Computed values

[r²SCAN] LaErAl4 (space group P6/mmm, no. 191) (remark: 4f levels left out): computed energy band gap = 0.0 eV
[GGA-PBEsol] LaCo4B4 (space group P42/n), compare: mixture: volume V from the PBE functional revised for solids (PBEsol) = 10.35 A^3/atom, E_form at the PBEsol level = -0.496 eV atom⁻¹
[rev-vdW-DF2] NaLi3O2 (space group Pn-3m): magnetization M = 0.0 μB per atom
[HSE] magnesium boronitride (space group P63/m, no. 176): computed minimum direct energy gap = 3.79 eV
[r²SCAN] Ir2MnGe (space group Fm-3m, no. 225): atomic volume = 14 A^3/atom
[r²SCAN] CuNbMoS4 (space group Pmm2, no. 25): computed energy band gap = 0.4 eV
[our DFT code (r2SCAN)] B-doped Si (10^20.04 cm⁻³) grown at 700 °C (remark: an upper limit): decimal logarithm of the compensation charge density in cm⁻³ = 12
[r²SCAN] Ir2ZrGa(110) slab (space group Fm-3m, no. 225): vacuum work function = 4.3 eV
[r²SCAN] Ti5(CN2)N5 (space group Pmmm, no. 47): mass density = 3.73 g/cm³, E_compound − E_competing phases = 178 meV atom⁻¹, cohesive energy = 6.28 eV atom⁻¹, Fermi-level density of states = 0.24 per eV per atom
[r²SCAN] lithium metagallate (space group Fd-3m, no. 227): magnetization M = 0.0 μB per atom
[r²SCAN] Cu7Sn2S8 (space group F-43m, no. 216): computed energy band gap = 0.0 eV
[HSE] KGaI2 (space group Cmcm): computed minimum direct energy gap = 2.63 eV
[Quantum ESPRESSO (PBE, charged gate)] p-type F–Ge1Si2–CH3 stretched by 1.5% at a 2D carrier density of 1.7×10¹³ cm⁻²: bandgap Stark shift = 95 meV, capacitance equivalent thickness = 1.76 nm
[r²SCAN] ordered Na2W0.625Mo0.375O4 (space group P222, no. 16): enthalpy of formation = -2.3 eV atom⁻¹
[r2SCAN+rVV10] Tl5Se2Br (space group I4/mcm, no. 140): atomic volume = 30 A^3/atom
[r²SCAN] K2Pt7(10-11) slab (space group R-3m, no. 166): surface energy per unit area = 1.1 J m-2
[r²SCAN] Re4Ga5Si3 (space group P4mm, no. 99): atomic volume = 14 A^3/atom
[HSE06+D3] Cu2CdI4 (space group I-42m, no. 121): enthalpy of formation = -0.4 eV atom⁻¹
[r²SCAN] TbAsS (space group Pnma): mass density = 7.03 g/cm³, E_compound − E_competing phases = -73 meV atom⁻¹, Fermi-level density of states = 0.00 per eV per atom
[r2SCAN+rVV10] ordered In0.5Al0.5S (space group C2/c, no. 15): atomic volume = 24 A^3/atom
[GGA-PBE] ScZr3 (space group Pm-3m, no. 221): mass density = 5.69 g/cm³, E_compound − E_competing phases = 55 meV atom⁻¹, cohesive energy = 5.65 eV atom⁻¹, Fermi-level density of states = 1.55 per eV per atom
[r2SCAN+rVV10] 2H-stannic sulfide(0001) slab: surface energy per unit area = 0.1 J m-2
[r2SCAN+rVV10] BaPtP(100) slab (space group P213, no. 198): surface energy per unit area = 1.0 J m-2
[embedded-cluster CASCI(3,5) on r2SCAN orbitals] Cr³⁺-doped Rb2NaScF6: energy of the ²E state = 1.970 eV, ⁴T_2 absorption energy = 1.696 eV, Eem = 1.343 eV